Calculated properties

the Al vacancy on Al/Cu-terminated C2/m CuAl(001), ideal cut, lowest-energy termination, cell with β = 125° by DFT (r2SCAN) (remark: not checked against measurements; its lowest form is Cu vacancy plus Cu on Al's site) → Vineyard pre-exponential factor of the jump rate along [0-10] 29 THz, imaginary frequency at the top of the migration barrier along [0-10], given as a positive number 1.6 THz